According to r2SCAN+rVV10, Ba:ZrO2 in the antipolar Pbca phase, 3.12 cation% Ba, with compensating V_O on 1.56% of O sites (epitaxial constraint: polar phase (001), biaxial strain +3%, orientation of lowest energy for this phase, 1 SQS, Zr31BaO63) has a mean net Bader charge of Ba of 1.55 e, a mean net Bader charge of Zr of 2.68 e and a mean net Bader charge of O of -1.34 e.